First-principles data

Compound & Space group & Theory & Compression modulus [GPa] \\
\hline
intermetallic Nb3Cu & #223 & DFT (r2SCAN) & 177 \\
Hf2V2C3 (hafnium vanadium carbide) & #139 & SevenNet-0 (machine-learned potential) & 199 \\
CaZn5O6 (calcium zinc oxide) & #157 & rigid-ion Morse (force field) & 133 \\
Al2CS & #115 & PET-OMat-S (machine-learned potential) & 112 \\
intermetallic CuRh3 & #123 & DFT (PBEsol) & 253 \\
NaCaYF6 & P3 & hybrid DFT (HSE06) & 83 \\
CdBeZn2S4 & R3m & DFT (PBEsol) & 75 \\
ZrTiHf2O8 & Immm & DFT (r2SCAN) & 227 \\
intermetallic LaCuPdIn & #160 & PET-OMat-S (machine-learned potential) & 65 \\
TiTa2CN2 & P-3m1 & DFT (PBEsol) & 325 \\
intermetallic LaHfIr2 & #123 & hybrid DFT (HSE06) & 152 \\
MgMnCo4Au2N2 & I4/mmm & PET-OMat-S (machine-learned potential) & 166 \\
LaPtI (lanthanum platinum iodide) & #164 & MACE-MPA-0+D3(BJ) (machine-learned potential) & 26 \\
Sr2CaSe3 & P-3m1 & DFT (PBEsol) & 47 \\
ZrNbAs2 (zirconium niobium arsenide) & #186 & DFT (PBEsol) & 144 \\
Sn2TeSe2S4 & C2 & rVV10 & 33 \\
intermetallic NbPtGa & #216 & PET-OMAD-S (machine-learned potential) & 165 \\
chalcopyrite ZnSiN2 & - & SevenNet-0 (machine-learned potential) & 196 \\
ordered Ga0.5Al0.5Sb & #25 & DFT-LDA & 57 \\
AlSbSiS & #156 & rev-vdW-DF2 & 29 \\
Cs2KIn2I5 & C2/m & PET-MAD-S 1.6 (machine-learned potential) & 10 \\
Mn2ZnGaGe2 (manganese zinc gallium germanide) & #63 & DFT (PBEsol) & 131 \\
intermetallic Ca3LaPd2Zn4 & #5 & DFT (r2SCAN) & 56 \\
HfRuCoP2 (hafnium ruthenium cobalt phosphide) & #119 & DFT (PBEsol) & 232 \\